## HfSiO4 (space group I41/amd), (110) surface, 7.0 Å film
DFT-PBE results
conduction band minimum below the vacuum level: 3.53 eV

## PdPtSiGe (space group Pmc21)
DFT-PBEsol results
calculated E_gap: 0.00 eV

## Lu2Sc3N5 (space group Immm)
PET-OMAD-S+D3(BJ) (machine-learned potential) results
lowest Γ-point phonon frequency excluding acoustic modes (imaginary reported as negative): 113.3 cm^-1

## InGaNAs (space group P3m1), (11-20) surface, 5.6 Å film
DFT-PBE results
calculated direct gap Eg,dir: 0.680 eV

## Hf2CSn MAX phase (space group P63/mmc), neutral vacancy on the tin sublattice (VSn), 32-atom supercell, referenced to the pure elements
DFT-PBE results
remark: doubtful: it includes the strain energy of another functional's geometry
E_f: 2.27 eV

## ω-WB2, tantalum-on-tungsten substitution (TaW), x_Ta = 25%
RPBE results
density of states within about 0.4 eV of the Fermi energy: 0.265 states/eV per atom

## CoCuAl2 (100) (space group Pmn21), 4.1 Å thick
DFT (LDA) results
remark: doubtful: it includes the strain energy of another functional's geometry
γ_surf: 1.91 J/m²

## BiSbSeTe2 (space group R3m), sheet, 2-layer slab
HSE06@PBE results
remark: doubtful
conduction band minimum below the vacuum level: 4.42 eV

## Sn2GeSi9 (space group P31m)
MACE-MPA-0 (machine-learned potential) results
V/N: 23.0 Å3/atom

## Ga3PAs2 (010) (space group Imm2), 5.9 Å thick
PBE+D3 results
E_vac − E_VBM: 5.15 eV

## CuPt-ordered Ga2AsSb (space group R3m), (11-20) surface, 4.2 Å film
DFT-PBE results
E_vac − E_VBM: 5.04 eV

## ScCd3 (0001) (space group P63/mmc), 9.8 Å thick
optB88-vdW results
remark: doubtful
density of states within about 0.2 eV of the Fermi energy: 0.720 states/eV per atom

## Ga6As5N (space group P31m)
DFT-PBEsol results
formation energy per atom: -0.28 eV/atom

## SnSi2Ge3 (space group P3m1), (11-20) surface, 8.2 Å film, hydrogen-capped
DFT (LDA) results
remark: doubtful: it includes the strain energy of another functional's geometry
excess energy per unit surface area vs. the bulk and free H2 molecules: 0.081 J/m²

## LaYNb2O8 (space group C2), molybdenum-on-niobium substitution (MoNb) (site 2 of 2), 1 out of 4
r2SCAN+D3(BJ) results
net spin magnetization integrated over the cell: 1 μB
largest atomic spin magnetic moment: 0.451 μB

## MgCd2C3N6 (space group C2/m)
DFT (LDA) results
electron effective mass m*: 0.85 m_e

## zinc-blende TaC (110), 8.5 Å thick
revPBE results
work function φ: 3.96 eV
measured: TaC (Fm-3m): work function = 3.8 eV

## MgGeAs2 (space group I-42d)
SevenNet-0+D3(BJ) (machine-learned potential) results
V/N: 24.5 Å3/atom

## AlGaP2 (space group P-4m2)
GFN1-xTB (tight binding) results
highest zone-center phonon frequency of the computed cell: 368.5 cm^-1
energy relative to the composition-weighted average of GaP and AlP in their F-43m forms: -46.38 meV atom⁻¹

## Zn2GaAl3O8 (space group R-3m), magnesium-on-zinc substitution (MgZn), 1 out of 4
DFT-PBE results
calculated widest gap in the density of states around EF: 3.570 eV
calculated occupied-unoccupied gap: 3.570 eV

## GaAl5PAs5 (space group P3m1), neutral phosphorus on the aluminum site (PAl) (site 2 of 5), 36 atoms per supercell
DFT-PBE results
density of states within about 0.4 eV of the Fermi energy: 0.293 states/eV per atom

## Ca2TiSnO6 (space group R3)
DFT-r2SCAN results
remark: doubtful
direction-averaged hole mass mh (harmonic mean): 2.425 m_e

## Sn2SSe (space group Amm2)
HSE06@PBE results
remark: doubtful: the k-points may have missed a band edge, or a crossing of bands
calculated direct gap Eg,dir: 1.284 eV

## diamond (C), (111) surface plane, slab thickness 4.1 Å, H-passivated
LAK results
remark: doubtful: it includes the strain energy of another functional's geometry
excess energy per unit surface area vs. the bulk and free H2 molecules: -1.179 J/m²